Calculated properties

[r2SCAN+rVV10] Ag at the coincidence interface between Mo(110) and bilayer graphene, minimum-energy site, area per solute 1.12 nm², surface cells matched 16:22, θ = 6.2°, ε_graphene = -0.1% and -2.6% (remark: an idealized interface, with no sites tried inside the graphene): d_min(Ag-Mo) at the Ag solute = 2.76 angstrom, d_min(Ag-C) at the Ag solute = 3.07 angstrom, net Bader charge of the Ag solute = -0.44 e, magnetic moment of the Ag solute (Hirshfeld) = 0.00 μ_B, silver solute atomic volume from Voronoi analysis = 17.6 Å3